Computed values

When the (103) surface of TlCu4Se3 (P4/mmm) is calculated with r2SCAN (remark: perhaps lowered by a distortion), the surface energy γ is 0.23 J/m^2.